First-principles data

Compound & Space group & observed & Theory & Remark & Magnetic moment [μB per atom] \\
\hline
SrGa$_{2}$Ge$_{4}$ & Cmc2$_{1}$, #36 & - & r2SCAN & - & 0.00 \\
CsCuPdF$_{6}$ & C2/c, #15 & - & r2SCAN & - & 0.00 \\
RbFeF$_{3}$ & R$\bar{3}$m, #166 & RbFeF3 (phase not stated): saturation moment per atom 0.103 μB (1.46 K, weak spontaneous moment) & r2SCAN+rVV10 & - & 0.40 \\
ThFeCo3B & P6/mmm & - & r2SCAN & - & 0.69 \\
Li3MnCr2O6 & P-1 & - & r2SCAN+U & - & 0.00 \\
CuO & I4/mmm, #139 & - & PBE & - & 0.00 \\
NaRh$_{6}$Zn$_{4}$Sn & I4/mmm, #139 & - & r2SCAN & - & 0.00 \\
MgB2C2 & P-3m1 & - & r2SCANh & - & 0.00 \\
CaCo3B2 & P6/mmm & - & r2SCAN & - & 0.00 \\
ordered Ge$_{0.5}$Si$_{0.5}$P & R3m, #160 & - & r2SCAN & - & 0.00 \\
BaP6Te & P21/m & - & r2SCAN & - & 0.00 \\
LiCaN & P-62m & - & r2SCAN & - & 0.00 \\
Li$_{2}$CrO$_{3}$ & R$\bar{3}$c, #167 & - & r2SCAN+U & - & 0.33 \\
Na$_{3}$BiO$_{4}$ & C2/m, #12 & - & r2SCAN & - & 0.00 \\
FeSCl & Pca2$_{1}$, #29 & - & r2SCAN+rVV10 & - & 0.00 \\
Li$_{7}$Ti$_{10}$Ni$_{11}$Al$_{11}$ & Pmm2, #25 & - & r2SCAN & the magnetic order is undecided & 0.02 \\
La$_{3}$CoSb$_{4}$Te$_{2}$ & P4/nmm, #129 & - & r2SCAN & the magnetic order is undecided & 0.13 \\
CuPd6TmSb & F-43m & - & r2SCAN & 4f moments left out & 0.00 \\
α-Sr$_{2}$VO$_{4}$ & - & - & PBE+U & - & 0.00 \\
PdSi$_{2}$Se$_{5}$ & Cm, #8 & - & r2SCAN+rVV10 & - & 0.00 \\
Ca(OH)Cl & P6$_{3}$mc, #186 & - & r2SCAN & - & 0.00 \\
NbVRuAl & F$\bar{4}$3m, #216 & - & PBE & - & 0.72 \\
Nb$_{2}$BN & Cmcm, #63 & - & r2SCAN & - & 0.00 \\
CaGd2CBr3 & I4122 & - & r2SCAN+rVV10 & - & 0.00 \\
HfTi$_{2}$Al & P4/mmm, #123 & - & r2SCAN & - & 0.00 \\
Cr3IrO8 & Cmmm & - & r2SCAN & - & 0.42 \\
Sr$_{2}$VReO$_{6}$ & Fm$\bar{3}$m, #225 & - & r2SCAN & - & 0.00 \\
LiZrSi & Pnma & - & PBE & - & 0.00 \\
Cs3CrTe3 & P63/mcm & - & r2SCAN & the magnetic order is undecided & 0.43 \\
CrCu$_{2}$ZnGa$_{2}$ & P4/mmm, #123 & - & r2SCAN & - & 0.00 \\
V2OF2 & C2/c & - & r2SCAN+U+rVV10 & - & 0.00 \\
tetragonal KN$_{3}$ & - & - & r2SCAN & - & 0.00 \\